- Y2ScNi9 in R-3m, at 4.5 GPa: DFT (PBEsol) net magnetic moment μ 0.0 μ_B/atom
- Fe5CoZn2 in Pbam: BEEF-vdW net magnetic moment μ 1.8 μ_B/atom
- Sr2MnNbO6 in Fm-3m, starting from the I4/mmm structure: DFT (r2SCAN) net magnetic moment μ 0.4 μ_B/atom
- MnPd2Zn in Fm-3m: LDA (VWN) net magnetic moment μ 1.1 μ_B/atom
- VPtSe3Te in Cm, +2% biaxial strain in the (100) plane: r2SCAN+D3(BJ) net magnetic moment μ 0.2 μ_B/atom
- Ba4TiRuO8 in Cmmm, uniaxial strain ε = -0.5% along [010]: hybrid DFT (HSE06) net magnetic moment μ 0.1 μ_B/atom
- Sm2ZnSi in P4/mmm: rVV10+U net magnetic moment μ 3.1 μ_B/atom
- UAu2B2C in I4/mmm: DFT (PBEsol) net magnetic moment μ 0.0 μ_B/atom
- Mn3Co3Ni2 in Immm: DFT (r2SCAN) net magnetic moment μ 1.8 μ_B/atom
- FeCo4Cu3 in Pmmm: DFT (r2SCAN) net magnetic moment μ 1.3 μ_B/atom
- CsMnBr3 in P63/mmc, under biaxial strain of -1% in the (0001) plane: DFT (r2SCAN) (remark: not the ground state) net magnetic moment μ 1.0 μ_B/atom
- Pb2FeTaO6 in Pmm2: hybrid DFT (HSE06) (remark: not the ground state) net magnetic moment μ 0.5 μ_B/atom